{"formula": "Ga2Fe3Mn", "sg": "C2/c", "xc": "r²SCAN", "elastic shear modulus [GPa]": 63, "modulus of elasticity in tension [GPa]": 164}
{"formula": "CaAl9HfO18B", "sg": "P63/m", "xc": "r²SCAN", "elastic shear modulus [GPa]": 131, "modulus of elasticity in tension [GPa]": 328}
{"formula": "La2Rh2Zn", "sg": "C2/c", "xc": "r2SCAN+rVV10", "elastic shear modulus [GPa]": 24, "modulus of elasticity in tension [GPa]": 67}
{"formula": "WY6O12", "sg": "R-3", "xc": "r2SCAN+rVV10", "elastic shear modulus [GPa]": 75, "modulus of elasticity in tension [GPa]": 195}